triclinic Cu2(OH)Cl3 (space group P-1, No. 2), double counting: fixed, kelvin: 600 | PBEsol+DMFT at 600 K with a fixed double counting, paramagnetic | max. long-lived local moment m_z (DMFT, PM phase): 0.7 μ_B | maximum root-mean-square z component of the instantaneous local moment in DMFT: 0.82 μ_B
tetragonal MnScF6 (space group P4/m, No. 83), double counting: following, kelvin: 600 | PBEsol+DMFT at 600 K, paramagnetic | max. long-lived local moment m_z (DMFT, PM phase): 3.9 μ_B | maximum root-mean-square z component of the instantaneous local moment in DMFT: 3.95 μ_B
rhombohedral Al3CrO6 (space group R3, No. 146), double counting: following, kelvin: 1200 | PBEsol+DMFT at 1200 K, paramagnetic | max. long-lived local moment m_z (DMFT, PM phase): 2.9 μ_B | maximum root-mean-square z component of the instantaneous local moment in DMFT: 3.08 μ_B
trigonal KMgCr2F9 (space group P3m1, No. 156), double counting: following, kelvin: 600 | PBEsol+DMFT at 600 K, paramagnetic | max. long-lived local moment m_z (DMFT, PM phase): 2.9 μ_B | maximum root-mean-square z component of the instantaneous local moment in DMFT: 3.02 μ_B
rhombohedral CoRuCl6 (space group R3, No. 146), double counting: fixed, kelvin: 600 | PBEsol+DMFT at 600 K with a fixed double counting, paramagnetic | max. long-lived local moment m_z (DMFT, PM phase): 2.6 μ_B
Mn5O8 (space group R-3), double counting: fixed, kelvin: 600 | PBEsol+DMFT at 600 K with a fixed double counting, paramagnetic | max. long-lived local moment m_z (DMFT, PM phase): 3.9 μ_B | maximum root-mean-square z component of the instantaneous local moment in DMFT: 3.98 μ_B
cubic Na6PdI6Br2 (space group Fm-3m, No. 225), double counting: following, kelvin: 600 | PBEsol+DMFT at 600 K, paramagnetic | max. long-lived local moment m_z (DMFT, PM phase): 1.0 μ_B | maximum root-mean-square z component of the instantaneous local moment in DMFT: 1.23 μ_B
monoclinic Bi2AlCrO6 (space group Pc, No. 7), double counting: following, kelvin: 600 | PBEsol+DMFT at 600 K, paramagnetic | max. long-lived local moment m_z (DMFT, PM phase): 2.9 μ_B | maximum root-mean-square z component of the instantaneous local moment in DMFT: 3.04 μ_B
MnTiBr5 (space group P-1) | PBEsol+DMFT at 600 K, paramagnetic | max. long-lived local moment m_z (DMFT, PM phase): 4.8 μ_B | PM-phase electronic gap within DMFT: 0.5 eV